[DFT (r2SCAN)] Cs3AsS4 (I-43m): volumetric mass density = 3.39 g cm⁻³, formation energy ΔE_cp relative to the most competing phases = 70 meV per atom, energy of cohesion = 3.11 eV per atom
[DFT (r2SCAN)] intermetallic LiAu3In (Cm): volumetric mass density = 13.60 g cm⁻³, formation energy ΔE_cp relative to the most competing phases = 9 meV per atom, energy of cohesion = 3.22 eV per atom, DOS at the Fermi level = 0.25 per eV per atom